- (101) facet of SiO2 (α-cristobalite) terminated by NH2 at an areal density of 4.9 nm⁻², band of the Si-N stretch of NH2 bonded to Si (mixed with the motion of the slab's own bonds; one mode per cell) at the reacting site before the step N-H* + SiMe3(NMe2) → N-SiMe3* + HNMe2, A_cell = 1.6 nm²: r²SCAN+rVV10 (remark: not checked against measurements; one of several forms of this termination) I_IR per cell (E ⊥ surface) 54 km/mol
- ZrCl4 on CH3-terminated Si(111), all top-layer Si dangling bonds capped by CH3, 0.87 intact molecules per nm²: HSE06-D3//r²SCAN+rVV10 (remark: not checked against measurements) ΔE_ads (negative means binding) -0.48 eV
- a-InGaZnO4 cooled at a rate of 3 × 10¹² K/s, Ga atom (bonded to 4 O at 1.81 to 1.97 Å) (the higher in coupling of 2 such), no defects, quench #2: r²SCAN with semicore states (remark: such values missed their lab check; a learned potential made the glass) ⁷¹Ga quadrupolar coupling constant C_Q 27.8 MHz
- (0001) face of bare ruthenium, ordered monolayer of the alcohol C8H18O (R-OH → RO* + ½ H2, R = octyl): rev-vdW-DF2 (remark: not checked against measurements; a small difference, which magnifies errors) differential reaction energy per molecule from 3.97 to 4.54 molecules/nm² (negative = favorable) -1.7 eV, differential reaction energy per molecule from 4.54 to 5.29 molecules/nm² (negative = favorable) -1.0 eV
- hydroxylated monoclinic HfO2(-111), with 2.3 terminal OH and 2.3 bridging OH per nm², surface O atom (bonded to Hf, and to Mo of the adsorbate; accepting an H bond from O; level with the adsorbate-free surface's top heavy atom) beside the adsorbed product of the step O-H* + Mo(NtBu)2(NMe2)2 → O-Mo(NtBu)2(NMe2)* + HNMe2, coverage 0.76 per nm²: r²SCAN ΔSCF on r²SCAN+rVV10 geometries (remark: its lab check passed, but had no case like this; the product may have lower forms) O 1s XPS binding energy referred to the vacuum level of the surface before adsorption and calibrated to a single measured peak 535.15 eV, O 1s core-level shift with respect to the substrate line -0.06 eV, initial-state part of BE(O 1s) − BE(substrate O 1s) 0.28 eV, final-state contribution to the O 1s core-level shift relative to the substrate peak -0.34 eV
- reaction MoH((CH3)3CN)2Cl* → Mo((CH3)3CN)2Cl* + H* on Mo(110): harmonic transition-state theory on rev-vdW-DF2 (remark: this method missed its lab check on barriers; a ligand is bound by another atom than usual) log10(k_1/s⁻¹), forward step, T = 200 °C 7.8, log10(k_1/s⁻¹), forward step, T = 300 °C 8.8, log10(k_1/s⁻¹), forward step, T = 400 °C 9.4
- gas-phase reaction Ga(dmp)3 → Ga(dmp)2 + dmp, dmp: 3-dimethylaminopropyl: a collision-limit estimate on ωB97M-V//PBE0-D3(BJ) (remark: not checked against measurements) maximum possible log10 k∞ at 200 °C, k∞ in s⁻¹ -13.2, maximum possible log10 k∞ at 300 °C, k∞ in s⁻¹ -7.0, maximum possible log10 k∞ at 400 °C, k∞ in s⁻¹ -2.7
- (123) twin boundary in C54-structured TiSi2, with a the shortest axis and c the longest: GGA-PBEsol (remark: not checked against measurements; a lower structure may exist) work of separation of the interface 2.97 J/m2